Computed values

Experiment gives NaBH4 (Fm-3m) a formation enthalpy of -188.6 kJ/mol, or -0.3258 eV/atom (298 K). HSE06 gives β-NaBH4 (P42/nmc, no. 137) a formation enthalpy of -0.35 eV atom⁻¹.
r2SCAN predicts that KAlP2S6 (P312, no. 149) has a formation enthalpy of -0.80 eV atom⁻¹.